Compound	Symmetry	System	Method	Remark	Result
amorphous SiO2 of low density	-	one Ne atom, at one cell's bottleneck, centred 2.95 Å from the nearest atom of the undisturbed glass, closest contact Ne to O 2.96 Å, at the transition state	r²SCAN+rVV10	the glass is a bond-switching model; the top is approximate, as no saddle converged	highest harmonic vibrational wavenumber of the guest in the rigid glass 50 cm-1; ω_harm of the guest (2nd highest mode, fixed host) 30 cm-1
H-covered Si(001)-2×1, strained by +1.5% in its plane	-	reaction Ge2H6(g) + H* → GeH3* + GeH4(g) (exchange with a surface group; the molecule's Ge atom gives one of its own H atoms to the leaving group, and takes the surface's) at a surface Si atom, 2.44 nm² cell	HSE06-D3(BJ)//r²SCAN+rVV10	not checked against measurements	E_ads before reaction (negative = bound) -0.56 eV; E(separated products) − E(separated reactants) -0.26 eV; reaction energy excluding product desorption (separated reactants to adsorbed products) -0.59 eV; E_des of the gaseous product 0.33 eV
Bi adatom on free-standing graphene with a hexavacancy (one six-membered ring missing) whose 6 rim atoms are replaced by N	-	-	rev-vdW-DF2 on r²SCAN+rVV10 geometries	the same calculation in r2SCAN+rVV10 missed its lab check	E_bind at the most favourable binding site, free-atom reference, positive when bound 4.41 eV; ΔE_min (ref. adatom on pristine sheet) -4.23 eV
Mo(CO)₆ adsorbate on a clean MgO(100) substrate	-	0.71 intact molecules per nm²	rev-vdW-DF2//r²SCAN+rVV10	not checked against measurements; a bond of the surface opens	E_ads (negative for stable adsorption) -0.26 eV
interstitial Cu atom in normal-density a-SiO₂ generated by bond switching	-	+1 charge state, Fermi level at the middle of the gap, averaged over supercells using the most stable site in each	HSE06 on r²SCAN geometries	not checked against measurements; the glass is a bond-switching model	solution energy referenced to the isolated Cu atom -1.62 eV
amorphous InGaZnO4	-	O atom (bonded to 1 In, 2 Ga and 1 Zn; 3.19 Å from the defect) at an O vacancy holding one H (charge -1; as H on metal; the missing O was bonded to 1 In, 1 Ga and 1 Zn; nearest metals In at 1.5 Å, Ga at 1.6 Å, Ga at 2.6 Å, Ga at 3.5 Å and Ga at 3.6 Å)	r2SCAN	not checked against measurements; a learned potential made the glass; the structure isn't a minimum in HSE06; metals trap two of the electrons, and in HSE06 such forms are almost never as stable as charge +1; without the cell's charged background, about 0.2 eV higher per unit of positive charge; with the core hole its sign may differ	ΔEB(O 1s, initial state) with respect to the pristine-film O average -0.37 eV; initial-state ΔBE(O 1s) vs. the same atom without the defect -0.32 eV
Hf₀.₅Zr₀.₅O₂:(Ga,Ta) in the polar Pca2₁ phase, on 6.25% and 6.25% of cation sites respectively	-	zero pressure, single Hf₁₄Zr₁₄Ga₂Ta₂O₆₄ SQS realization, uniform (no nucleation or domain walls) switching via Pbcm with through-plane O displacement past the cations	HSE06 on r²SCAN+rVV10 geometries	not checked against measurements	energy barrier for polarization reversal 173.6 meV per formula unit
asymmetric 54.0° grain boundary (-2 -11 8)/(-4 -1 2) (Σ63) in fcc Ir	-	-	RPBE	not checked against measurements; a lower structure may exist	grain boundary energy (γgb) 1.82 J m-2
V_O defect in the interface region of a-HfO₂ on a-InGaZnO₄	-	6.7 Å into the amorphous InGaZnO4 from interface 2, total charge 0, reaction: the O vacancy + H2 → 2 H on its cations	RPBE	one path at one site in one model; may include a change elsewhere in the stack; the products have a lower arrangement; not checked against measurements	EFS − E(site⁰) − E(H₂, gas) 0.95 eV
C11b WSi2(110) / 4 atomic planes of rock-salt TiN(001) / C11b WSi2(110) junction	-	lowest layer named first, shared in-plane supercell holding 6:12:6 surface cells, peak strain 2.3%, angle between close-packed rows across the lower interface 3°, across the upper 3°	LAK + Landauer transport	the same calculation in r2SCAN missed its lab check on sharp joins of pure metals; an idealized interface; sensitive to the cell, as the crystal has few channels	RA product 9.96 fΩ m²; mean electron reflectance 56.1 %; G/A (Landauer) 0.05629 ×10¹⁵ S/m²
V adatom on free-standing graphene with a divacancy	-	at the first-order saddle point of the penetration path	r²SCAN+rVV10	-	out-of-plane distance from the centre plane of the sheet 0.07 angstrom; QB(V) 1.60 e; site-projected moment of V (Hirshfeld scheme) 1.11 μB; net spin magnetization 1 μB; d_min(V–C) 1.85 angstrom; ΔE_def(sheet) 2.71 eV
amorphous In-Ga-Zn-O (In:Ga:Zn = 10:1:1)	-	In atom (bonded to 5 O at 2.07 to 2.17 Å) (the higher in coupling of 2 such), quenched sample no. 2, free of defects	LAK on r²SCAN geometries	such values missed their lab check, which had only other elements; a learned potential made the glass	¹¹⁵In nuclear quadrupole coupling constant (C_Q) 243 MHz
gas-phase dissociative ionization e⁻ + nPrCOOH → CH3CH2CH2CO + OH⁺ + 2 e⁻	-	parent molecule: butyric acid	B2GP-PLYP-D3(BJ)//ωB97X-D3(BJ)	this method's mean absolute error is over its lab check's limit	thermochemical threshold at 0 K 17.48 eV
aqueous Si–N bond cleavage in Si(NH₂)₂(OH)-NH₂ (Si3N4 cluster model) by H2O with the assistance of H₃PO₄	-	microsolvated by 3 extra waters, 1 mol/L etchant, associative route	ωB97M-V/C-PCM//B3LYP-D4	this method missed its lab check; ωB97M-V's Si-N barriers are far below those from measured etch rates	Gibbs free energy barrier at 25 °C (largest rise from the reactants or any preceding minimum) 19.9 kJ/mol; log10 of the per-bond transition state theory rate in s⁻¹ at 25 °C in 1 M etchant 9.3
Ru(0001) (clean surface)	-	reaction [C6H17N2Si]* + Ta(NMe2)5 → NMe2* + [C6H17N2Si]Ta(NMe2)4* (Ta(NMe2)5 = pentakis(dimethylamido)tantalum) at a full inhibitor layer of bis(dimethylamino)dimethylsilane (bound by SiMe2(NMe2)2 → SiC6H17N2* + ½ H2; 1.9 per nm²), 1.57 nm² periodic slab, gas held at 10 Pa	transition-state theory on r²SCAN+rVV10	not checked against measurements; from a constrained structure, not a true saddle; the final products' energy is unknown; with estimated vibrations	log10 of the net rate per site in s⁻¹ at 150 °C, for this reaction in the absence of competing ones -37.6; log10 of the net rate per site in s⁻¹ at 250 °C, for this reaction in the absence of competing ones -31.7; log10 of the net rate per site in s⁻¹ at 350 °C, for this reaction in the absence of competing ones -27.7
8-formula-unit anatase TiO₂ cell containing 1 substitutional La_Ti and 1 interstitial Li_i	-	most stable configuration found, fully relaxed cell, P1 symmetry, ideal anatase axes with a ≤ b	PBEsol on r²SCAN+rVV10 geometries	not checked against measurements	site-averaged aa component of the O Born effective charge tensor -2.93 e; average Born effective charge of O along the b axis -2.93 e; average c-axis Born charge of oxygen -2.68 e; site-averaged aa component of the Li Born effective charge tensor 0.80 e; average Born effective charge of Li along the b axis 0.87 e; average c-axis Born charge of lithium 0.86 e
gaseous tetrakis(tert-butoxo)zirconium (Zr(OtBu)4)	-	Zr atom (bonded to 4 O), isolated molecule	r²SCAN ΔSCF on r²SCAN+rVV10 geometries	its lab check passed, but lacked some of these elements; less sure for a transition metal in a compound	ΔBE(Zr 3d5/2) vs. gas-phase ZrCl₄ (reference Zr bonded to 4 Cl) -2.91 eV; Zr 3d5/2 XPS shift due to initial-state effects, relative to Zr with 4 bonded Cl neighbors in ZrCl₄ vapor -2.92 eV; core-hole screening part of the Zr 3d5/2 CLS relative to Zr coordinated to 4 Cl in an isolated ZrCl₄ molecule 0.01 eV
pristine rutile TiO₂(110)	-	surface O atom (bonded to 2 Ti; level with the surface's top heavy atom; one of 6 alike)	HSE06 ΔSCF on r²SCAN+rVV10 geometries	-	O 1s core ionization energy (vacuum-level reference, calibrated using one measured peak) 535.37 eV; ΔEB(O 1s) relative to the substrate line -0.77 eV
Al(CH₃)₃F* + RuF₄* -> Al(CH₃)₂F* + Ru(CH₃)F₄* on Al-terminated RuAl (100)	-	-	RPBE//rev-vdW-DF2	this method puts whole depositions too far uphill	reaction energy relative to isolated adsorbed species, without coadsorbate interactions -0.16 eV
the reaction SiHN(C(CH3)(NCH3))(CH3)* → SiN(C(CH3)(NCH3))(CH3)* + H* on Si-terminated MnP-type RhSi(011) (axes b < a < c)	-	-	RPBE//rev-vdW-DF2	not checked against measurements	reaction energy relative to isolated adsorbed species, without coadsorbate interactions -0.29 eV
rutile TiO₂ supercell (8 formula units) with 1 Ge substituting for Ti	-	coherent (110) epitaxy on IrO₂, film symmetry Cm, indexed on the ideal rutile cell with a ≤ b	LDA	the same calculation in PBEsol on the r2SCAN+rVV10 structure missed its lab check; for one orientation of the dopants	optical dielectric constant along the a axis 7.18; ε∞ along b 7.18; c-axis electronic dielectric constant 7.58
amorphous Al₂O₃ with 7.2 OH per 100 Å² of surface	-	trimethylaluminium adsorbed on a full inhibitor layer of bis(dimethylamino)dimethylsilane (bound by SiMe2(NMe2)2 + H* → SiC4H12N* + C2H7N; 1.8 per nm²), less one molecule per cell,, lateral cell area: 1.11 nm²	transition-state theory on rev-vdW-DF2//r²SCAN+rVV10	not checked against measurements; one patch of a glass that a learned potential made; the slab has a lower form; with estimated vibrations	Arrhenius activation energy Ea,des for desorption of the intact molecule, T = 250 °C 1.53 eV; log10 of the rate coefficient for molecular desorption in s⁻¹ at 150 °C 1.3; log10 of the rate coefficient for molecular desorption in s⁻¹ at 250 °C 4.8; log10 of the rate coefficient for molecular desorption in s⁻¹ at 350 °C 7.1
Ag at the Cu(111)/h-BN interface (coherent, 2 BN layers)	-	solute replacing the most compressed Cu atom, one per 0.66 nm², 1:1 surface-cell coincidence, 0° rotation, strain on BN 0.7% and 0.7%	r²SCAN+rVV10	not checked against measurements; an idealized interface, with no sites tried inside the BN	segregation energy from substitutional solution in bulk copper (negative when the solute is bound) 0.02 eV
fluorite-type CoSi₂	Fm3̄m, #225	pair made of a cobalt vacancy and a gallium dopant on a cobalt site, at the lowest point of the migration energy curve	r2SCAN	not checked against measurements	lowest principal value of the force dipole tensor (positive when it dilates the crystal) 5.3 eV; intermediate principal elastic dipole component (sign convention: positive = expansive) 7.8 eV; elastic dipole tensor, max. principal value (> 0 for expansion) 7.8 eV
vacuum-separated HfO₂ (001) slab containing 6 cation planes and constructed from the non-centrosymmetric orthorhombic structure (space group Pca2_1)	-	polar axis c, 1×2 cell, with 2 × (OH⁻ added on the positive face and H⁺ added on the negative face), doped with 1 Ce for Hf per 52 Å² cell, dopants in the middle layers	one-shot HSE06 on r²SCAN+rVV10 orbitals and geometries	not checked against measurements; includes a lasting rearrangement of the host; sensitive to the arrangement of H; the k-mesh can miss a band edge	ionization energy at the positive polar face 7.65 eV; IP (P⁻ surface) 6.37 eV; electron affinity χ of the positively poled surface 2.93 eV; electron affinity (EA) on the face with negative polarisation charge 1.65 eV; computed band-gap energy (counting any surface states) 4.71 eV
NbSi2	P6222	interstitial Si	RPBE + dilute-defect thermodynamics	not checked against measurements	low-temperature effective formation energy at exact stoichiometry 3.24 eV
gaseous GeH(CF3)⁺	-	doublet, cation of: hydrido(trifluoromethyl)germanium	ωB97X-D3(BJ)	-	zero-point vibrational energy (ZPVE) 0.539 eV; lowest normal-mode frequency (harmonic) 116 cm-1; highest harmonic frequency 2090 cm-1
the gas-phase reaction BCl2(OMe) → BCl(OMe) + Cl	-	-	PBE0-D3(BJ)	-	B-Cl bond distance to the departing ligand in the reactant complex 1.762 angstrom; total Wiberg-Mayer bond index to the leaving ligand 1.13; reciprocal of the compliance constant of the bond that breaks 328 N/m; Bader fragment charge of the leaving ligand before dissociation -0.71 e; electronic bond dissociation energy without fragment relaxation 506 kJ/mol
reaction Al(CH3)2(Cp)* → Al(CH3)2* + (Cp)* on Al/Ir-terminated IrAl(110)	-	-	r²SCAN+rVV10//rev-vdW-DF2	the same calculation in rev-vdW-DF2 missed its lab check	activation barrier relative to the adsorbed reactant 0.69 eV; Ea,app (from the gas-phase reactant) -2.94 eV
am-In₂O₃	-	O atom (bonded to 3 In; 2.92 Å from the defect) at an O vacancy holding one H (charge +1; as H on metal; the missing O was bonded to 3 In; nearest metals In at 1.6 Å, In at 2.2 Å, In at 2.4 Å, In at 3.1 Å and In at 3.8 Å)	LAK on r²SCAN geometries	such values missed their lab check; a learned potential made the glass; includes a lasting rearrangement of the glass	nuclear quadrupole coupling constant C_Q of ¹⁷O 3.78 MHz
the gas-phase reaction ZrCp(OMe)3 → ZrCp(OMe)2 + OMe	-	-	PBE0-D3(BJ)	-	Zr-O bond distance to the departing ligand in the reactant complex 1.936 angstrom; total Wiberg-Mayer bond index to the leaving ligand 0.96; reciprocal of the compliance constant of the bond that breaks 325 N/m; Bader fragment charge of the leaving ligand before dissociation -0.66 e; electronic bond dissociation energy without fragment relaxation 476 kJ/mol
perovskite CaTiO3 with 6 Zr for Ti in 8 formula units	-	one quasi-random cell, stress-free, space group P21, pseudocubic axes a ≤ b ≤ c, single domain at 0 K and fixed strain	PBEsol	the same calculation in r2SCAN+rVV10 missed its lab check; the cell is polar, so this may be a frozen ferroelectric's response; r2SCAN+rVV10 overestimates undoped CaTiO3's permittivity	mean static relative permittivity 45.0; static κ along the a axis 42.4; total (electronic + ionic) dielectric constant along b 45.1; static dielectric constant along c 47.4